Cd3MgSn2O8 (space group Pm, No. 6) was studied in PBE0@PBE, where its computed band gap equals 3.1 eV.

Within DFT (LDA), YGa3 (space group Pm-3m, No. 221) is found to have a density of states within about 0.2 eV of the Fermi level of 0.396 states/eV per atom.

PdCuAl2 (space group P-3m1, No. 164) was studied in DFT-PBEsol, where its density equals 5.909 g/cm³, its mean distance to the nearest neighbour equals 2.512 Å, its lattice constant a equals 3.738 Å, its lattice constant c equals 5.202 Å and its mean distance from the Pd site to its 8 nearest neighbours equals 2.552 Å.

Within PBE0@PBE, GeSiO4 (space group I-4m2, No. 119) is found to have a computed smallest direct gap of 6.841 eV.

Al2Ge4O11 (space group P-1, No. 2) (-0.5% uniaxial deformation along [010]) was studied in rev-vdW-DF2, where its hole mass (harmonic mean over directions) equals 3.195 m_e, its energy relative to the unstrained cell equals 0.142 meV/atom and its uniaxial stress, positive in tension equals -0.479 GPa.

Within DFT-PBE, Sc3InN4 (space group C2/m) (-1.5% uniaxial strain along [001]) is found to have a hole mass (harmonic mean over directions) of 0.533 m_e, an energy relative to the unstrained cell of 2.839 meV/atom and a uniaxial stress, positive in tension of -5.099 GPa.

Within rev-vdW-DF2, NbWSSe3 (space group P3m1, No. 156) is found to have a density of states within about 0.4 eV of the Fermi level of 0.420 states/eV per atom.

GaIn2N3 (space group P-3m1) (on the lattice of AlIn2N3) was studied in PBE0@PBE, where its computed band gap equals 2.1 eV.

Within DFT-PBE, Zr3N2 (space group R-3m, No. 166) is found to have a density of 6.851 g/cm³, a mean distance to the nearest neighbour of 2.294 Å, a lattice constant a of 3.273 Å, a lattice constant c of 23.65 Å and a mean distance from the Zr site to its first shell of neighbours of 2.299 Å.

LiMgPdSn (space group F-43m, No. 216) was studied in DFT-PBEsol, where its lowest optical phonon at the zone centre (negative if imaginary) equals 129.6 cm⁻¹.

TiGeSi2O8 (space group Immm, No. 71) was studied in DFT-r2SCAN, where its longest distance from O to its first shell of neighbours equals 1.958 Å.

Within SCAN, RhCu (space group P-6m2, No. 187) (remark: doubtful) is found to have a magnetic moment of 0.2 μB/atom.

NbMoPt6 (space group P-6m2, No. 187) (+1% uniaxial deformation along [0001]) was studied in DFT-r2SCAN, where its mean transverse strain equals -0.276 %.

Within DFT-PBEsol, In3GaP4 (space group Amm2) is found to have a lowest optical phonon at the zone centre (negative if imaginary) of 51.43 cm⁻¹.

Pt5SnSi (space group P4/mmm, No. 123) was studied in DFT-PBEsol, where its density of states within about 0.2 eV of the Fermi level equals 0.146 states/eV per atom.

Within DFT-PBEsol, TaWN2 (space group P3m1, No. 156) ((0001) in-plane biaxial strain of +1.6%) is found to have a density of states within about 0.2 eV of the Fermi level of 0.623 states/eV per atom, an energy relative to the unstrained cell of 5.395 meV/atom and a mean in-plane stress, positive in tension of 4.178 GPa.

Within DFT (LDA), Al2TeSe (space group R3m, No. 160) is found to have a formation energy of -0.5 eV/atom.

Within DFT-PBEsol, Ce2CdHgO6 (space group R32, No. 155) ((11-20) in-plane biaxial strain of +3.6%) is found to have an energy relative to the unstrained cell of 15.71 meV/atom and a mean in-plane stress, positive in tension of 4.705 GPa.

Within MACE-MPA-0 (machine-learned potential), InCuO (space group P4222) (remark: without LO-TO splitting) is found to have a highest zone-center phonon of 588 cm-1.

Within DFT-PBEsol, defect chalcopyrite CdAl2S4 is found to have an electron effective mass of 0.25 m_e.

SrAl6ZrO12 (space group C2, No. 5) ((100) in-plane biaxial strain of -3%) was studied in DFT-PBE, where its volume equals 12 Å³/atom.

Hg2BrI (space group I4mm, No. 107) ((110) in-plane biaxial strain of +2%) was studied in PBE0@PBE, where its computed band gap equals 2.9 eV.

Hf2TaNbC4 (space group C2/m, No. 12) ((001) in-plane biaxial strain of -0.5%) was studied in DFT-PBE, where its lattice constant a equals 10.66 Å, its lattice constant b equals 3.201 Å, its lattice constant c equals 5.590 Å, its density equals 12.00 g/cm³, its mean distance to the nearest neighbour equals 2.256 Å and its shortest distance from Ta to its first shell of neighbours equals 2.239 Å.

Within DFT-PBEsol, Co2Ni3Si10 (space group Immm) (+3% uniaxial strain along [100], other dimensions held) is found to have an energy relative to the unstrained cell of 9.922 meV/atom and a uniaxial stress, positive in tension of 8.213 GPa.